{"formula": "3C-SiC", "sg": "F-43m", "case": "Ca on C's site, charge +3, 1 unpaired electron, Ca relaxed off the site", "xc": "HSE06 (partly with r2SCAN force constants) + T-matrix", "remark": "not checked against measurements; the defect's scattering is probably a little low; a charged defect's resonance can depend on the cell's size; leaves out scattering by the defect's spin or reorientation; from a small supercell, whose images affect the defect strongly", "lowest resonant phonon-scattering frequency (sharp or broad, from the scattering phase shifts) [THz]": 2.6}
{"formula": "wurtzite gallium mononitride", "case": "gadolinium on the gallium site, charge-neutral", "xc": "PBEsol (partly with r2SCAN force constants) + T-matrix", "remark": "not checked against measurements; from a small supercell, whose images affect the defect strongly", "lowest resonant phonon-scattering frequency (sharp or broad, from the scattering phase shifts) [THz]": 2.5}
{"formula": "wurtzite ZnO", "sg": "P63mc", "case": "Ag on Zn's site, charge -1", "xc": "r2SCAN + T-matrix", "remark": "not checked against measurements; the defect's scattering is probably a little low; a charged defect's resonance can depend on the cell's size; rough, as an atom is too loosely held to be harmonic", "lowest resonant phonon-scattering frequency (sharp or broad, from the scattering phase shifts) [THz]": 1.2}
{"formula": "carbon", "sg": "Fd-3m, cubic", "case": "iron at an interstitial site, charge state -1, 1 unpaired electron", "xc": "PBEsol (partly with r2SCAN force constants) + T-matrix", "remark": "not checked against measurements; leaves out scattering by the defect's spin or reorientation; rough, as its spin state depends on the k-points; sensitive to a small gap between the defect's levels", "lowest resonant phonon-scattering frequency (sharp or broad, from the scattering phase shifts) [THz]": 5.0}
{"formula": "baddeleyite-type hafnium(IV) oxide", "case": "titanium on the hafnium site, charge-neutral", "xc": "r2SCAN + T-matrix", "remark": "not checked against measurements; the host's anharmonic force constants fit less well than usual", "lowest resonant phonon-scattering frequency (sharp or broad, from the scattering phase shifts) [THz]": 8.2}
{"formula": "cubic gallium monoarsenide", "case": "hydrogen at an interstitial site, defect charge of -1", "xc": "r2SCAN + T-matrix", "remark": "not checked against measurements; the defect's scattering is probably a little low; a charged defect's resonance can depend on the cell's size", "lowest resonant phonon-scattering frequency (sharp or broad, from the scattering phase shifts) [THz]": 1.7}
{"formula": "ZnInGaO4", "sg": "R3m", "case": "Nb on Ga's site, ordered model, charge +2", "xc": "HSE06 (partly with r2SCAN force constants) + T-matrix", "remark": "not checked against measurements; the defect's scattering is probably a little low; a charged defect's resonance can depend on the cell's size; the real, disordered material conducts heat much less well", "lowest resonant phonon-scattering frequency (sharp or broad, from the scattering phase shifts) [THz]": 3.1}
{"formula": "monoclinic gallium sesquioxide", "case": "selenium on the oxygen site, 3-coordinated O site (2 octahedral Ga neighbours), q = +2, off-center Se", "xc": "HSE06 (partly with r2SCAN force constants) + T-matrix", "remark": "not checked against measurements; the defect's scattering is probably a little low; a charged defect's resonance can depend on the cell's size", "lowest resonant phonon-scattering frequency (sharp or broad, from the scattering phase shifts) [THz]": 2.3}
{"formula": "zinc-blende gallium monophosphide", "case": "boron at an interstitial site, defect charge of +1", "xc": "PBEsol (partly with r2SCAN force constants) + T-matrix", "remark": "not checked against measurements; the defect's scattering is probably a little low; a charged defect's resonance can depend on the cell's size; from a small supercell, whose images affect the defect strongly", "lowest resonant phonon-scattering frequency (sharp or broad, from the scattering phase shifts) [THz]": 1.4}
{"formula": "diamond cubic elemental silicon", "case": "copper at an interstitial site, neutral charge state with 1 unpaired electron", "xc": "PBEsol (partly with r2SCAN force constants) + T-matrix", "remark": "not checked against measurements; leaves out scattering by the defect's spin or reorientation; sensitive to a small gap between the defect's levels", "lowest resonant phonon-scattering frequency (sharp or broad, from the scattering phase shifts) [THz]": 1.9}
{"formula": "argutite (germanium(IV) oxide)", "case": "silicon on the germanium site, charge-neutral", "xc": "r2SCAN + T-matrix", "remark": "not checked against measurements", "lowest resonant phonon-scattering frequency (sharp or broad, from the scattering phase shifts) [THz]": 6.3}
{"formula": "wurtzite aluminium nitride", "sg": "P6_3mc, hexagonal", "case": "vanadium on the aluminum site, neutral charge state, spin magnetic moment 2 μB", "xc": "r2SCAN + T-matrix", "remark": "not checked against measurements; leaves out scattering by the defect's spin or reorientation", "lowest resonant phonon-scattering frequency (sharp or broad, from the scattering phase shifts) [THz]": 4.8}